We ran rVV10 on cubic methane (space group I$\bar{4}$3m) (P = 1 GPa) and found that its CBM effective mass is 0.64 mₑ. We ran DFT-r2SCAN on monoclinic Ge$_{3}$STe$_{2}$ (space group Cm) and found that its CBM effective mass is 0.21 mₑ. When CsKNaAs (space group P-3m1) is calculated with DFT (LDA), the CBM effective mass is 0.14 mₑ. When monoclinic SiIBr$_{2}$ (space group C2/m) (at the lattice parameters of GeIBr$_{2}$) is calculated with TASK (remark: doubtful), the CBM effective mass is 4.90 mₑ. When Mg2SnSi2O8 (space group C2/m) (on the lattice of Mg2SnGe2O8) is calculated with DFT-r2SCAN, the CBM effective mass is 0.38 mₑ. When rhombohedral CsICl$_{6}$ (space group R$\bar{3}$) (biaxially strained by -4.5% in the (0001) plane) is calculated with TASK (remark: doubtful), the CBM effective mass is 1.94 mₑ. When monoclinic C$_{2}$H$_{8}$FN$_{4}$O$_{4}$P (space group Cc) (uniaxial strain ε = -0.5% along [001]) is calculated with r²SCAN+D3(BJ) (remark: doubtful), the CBM effective mass is 3.40 mₑ. When monoclinic ordered Hg$_{0.25}$Zn$_{0.75}$S$_{0.25}$Se$_{0.75}$ (space group Cm) is calculated with DFT-r2SCAN, the CBM effective mass is 0.10 mₑ. When rhombohedral ZnAl$_{4}$As$_{4}$S (space group R3m) (biaxially strained by -1.2% in the (0001) plane) is calculated with TASK, the CBM effective mass is 0.33 mₑ. We ran DFT-PBEsol on tetragonal LiZnCdGaSe$_{4}$ (space group I$\bar{4}$) (under biaxial strain of +2.25% in the (110) plane, other dimensions fixed) and found that its CBM effective mass is 0.13 mₑ. When monoclinic Pb$_{2}$H$_{7}$NS (space group Cc) is calculated with rVV10, the CBM effective mass is 0.34 mₑ. We ran DFT-PBEsol on monoclinic Ag$_{2}$CdSiSSe$_{3}$ (space group Cm) and found that its CBM effective mass is 0.09 mₑ. When orthorhombic Zn$_{3}$STe$_{2}$ (space group Imm2) is calculated with DFT-PBEsol, the CBM effective mass is 0.11 mₑ. When PbZn2O3 (space group Immm) is calculated with WC, the CBM effective mass is 0.93 mₑ. We ran r²SCAN+D3(BJ) on cinnabar-type mercury selenide and found that its CBM effective mass is 0.60 mₑ. In the lab, HgSe (zinc blende, F-43m) shows an electron mass of 0.03 m_e. When cubic Mg$_{6}$GeO$_{8}$ (space group Fm$\bar{3}$m) (biaxially strained by -0.8% in the (001) plane) is calculated with BLYP, the CBM effective mass is 0.38 mₑ. When triclinic ZnPb$_{4}$S$_{4}$Se (space group P1) is calculated with DFT-PBEsol (remark: doubtful), the CBM effective mass is 0.23 mₑ. When orthorhombic Cs$_{2}$GeClBr$_{3}$ (space group Immm) (biaxially strained by -2% in the (001) plane) is calculated with DFT-PBEsol, the CBM effective mass is 0.15 mₑ. When hexagonal manganese carbodiimide (space group P6$_{3}$/mmc) is calculated with DFT-r2SCAN (remark: not the ground state), the CBM effective mass is 0.85 mₑ. We ran rVV10 on Xe (space group Im-3m) and found that its CBM effective mass is 0.36 mₑ. We ran DFT-r2SCAN on triclinic ScSeS (space group P$\bar{1}$) and found that its CBM effective mass is 0.37 mₑ. We ran DFT-PBEsol on cubic Cs$_{6}$TeSO$_{8}$F$_{2}$ (space group F$\bar{4}$3m) and found that its CBM effective mass is 0.89 mₑ. We ran SOGGA on monoclinic AlGaO$_{3}$ (space group C2/c) (under biaxial strain of +1.6% in the (001) plane, other dimensions fixed) and found that its CBM effective mass is 0.31 mₑ. We ran DFT-PBEsol on monoclinic BaAl$_{2}$ZrO$_{6}$ (space group P2$_{1}$/c) (biaxially strained by -2.4% in the (001) plane) and found that its CBM effective mass is 0.81 mₑ.